DFT results

tetragonal La2ZrPt3Ge4 (#115) by DFT-r2SCAN => lightness (L*) 76, colour parameter a* 0.00, CIE 1976 b* coordinate 3, CIELAB chroma C* 3